Computed values

When BaNb₆AgO₉ (space group Cm) (near configuration) is calculated with r²SCAN, the shortest Ag–Ag distance is 2.669 Å. When FeIr3Ag2Rh10 (space group Pmm2) (close pair) is calculated with r²SCAN, the shortest Ag–Ag distance is 2.726 Å. When Ti₇AgC₈ (space group P4/mmm) (dopants far apart) is calculated with r²SCAN, the shortest Ag–Ag distance is 4.377 Å. When AgPd11Cu4B2 (space group Pm) (far pair) is calculated with r²SCAN, the shortest Ag–Ag distance is 5.066 Å.